Crystal; Space group; Method; Remark; Softest optical mode frequency at q = 0 (negative if unstable) [cm⁻¹]
tetragonal MgSe2Zn; I-42d, no. 122; GGA-PBEsol; -; 67.60
tetragonal BaFeSi3; I4mm, no. 107; GGA-PBEsol; -; 141.1
trigonal LaP2Pt2Sr; P-3m1, no. 164; GGA-PBEsol; -; 67.52
MgHf2S4; C2/m; PET-OMat-S (machine-learned potential); -; 91.51
tetragonal CuIrO4; I41md, no. 109; GGA-PBEsol; -; 123.5
rhombohedral Au3TiZn3; R-3, no. 148; r2SCAN meta-GGA; doubtful; 48.36
tetragonal Mg3ScY2; P4/mmm, no. 123; PET-OMAD-S (machine-learned potential); -; 88.27
PdPbF6; R-3m; PET-MAD-S 1.6 (machine-learned potential); -; -88.33
tetragonal La4NiPd; P4/mcc, no. 124; GGA-PBEsol; -; 21.17
tetragonal PdTa5; P4/mmm, no. 123; EAM (force field); -; 69.53
tetragonal MgRh5Zr4; P4/mmm, no. 123; GGA-PBEsol; -; 47.23
monoclinic Mo2S3Te; P2/m, no. 10; PET-OMat-S+D3(BJ) (machine-learned potential); -; 21.99
Sc3NiZn2; Cmmm; PET-OMat-S (machine-learned potential); -; 37.78
Ti2PtAl3; P63/mmc; GGA-PBEsol; -; 48.01
hexagonal AlGeN2Ti4; P-6m2, no. 187; GGA-PBEsol; -; 109.1
monoclinic Al2V5; C2/m, no. 12; PET-OMat-S (machine-learned potential); -; 151.0